DFT results

We ran HSE06 on the Zn-Al pair (Zn(Sn)–Al(Sn)) in cassiterite (SnO2) (charge -2, spin 1/2, about Cs symmetry, nucleus: Zn with 5 O at 2.04 to 2.10 Å, part of the defect, 2.35 Å from the atom with the most spin) (remark: the isotropic part lacks core polarization) and found that its smallest-magnitude principal value of the ⁶⁷Zn hyperfine tensor is -3.94 MHz, its intermediate-magnitude principal value of the ⁶⁷Zn hyperfine tensor is -4.08 MHz and its largest-magnitude principal value of the ⁶⁷Zn hyperfine tensor is -4.49 MHz. When a Zn dopant on a Si site in 3C-SiC (F-43m) (3C polytype, charge 0, spin 1, about C3v symmetry, nucleus: Zn with 4 C at 1.96 to 2.09 Å, part of the defect, 2.08 Å from the atom with the most spin) is calculated with HSE06 (remark: the isotropic part lacks core polarization), the smallest-magnitude principal value of the ⁶⁷Zn hyperfine tensor is -39.6 MHz, the intermediate-magnitude principal value of the ⁶⁷Zn hyperfine tensor is -39.6 MHz and the largest-magnitude principal value of the ⁶⁷Zn hyperfine tensor is -57.8 MHz. When Ge on Al's site next to Zn on Al's site in wurtzite AlN (P63mc) (charge +1, spin 1/2, about C1 symmetry, nucleus: Zn with 4 N at 1.95 to 2.22 Å, part of the defect, 2.22 Å from the atom with the most spin) is calculated with HSE06 (remark: the isotropic part lacks core polarization), the smallest-magnitude principal value of the ⁶⁷Zn hyperfine tensor is -35.4 MHz, the intermediate-magnitude principal value of the ⁶⁷Zn hyperfine tensor is -59.9 MHz and the largest-magnitude principal value of the ⁶⁷Zn hyperfine tensor is -63.2 MHz. When the Zn-Sn pair (Zn(Ga)–Sn(Ga)) in monoclinic indium gallium zinc oxide (InGaZnO4) (P2/m) (Ga and Zn ordered in rows, charge +1, spin 1/2, about C1 symmetry, nucleus: Zn with 4 O at 1.95 to 2.11 Å, part of the defect, 2.11 Å from the atom with the most spin) is calculated with HSE06 (remark: the isotropic part lacks core polarization), the smallest-magnitude principal value of the ⁶⁷Zn hyperfine tensor is -10.0 MHz, the intermediate-magnitude principal value of the ⁶⁷Zn hyperfine tensor is -10.7 MHz and the largest-magnitude principal value of the ⁶⁷Zn hyperfine tensor is -11.8 MHz.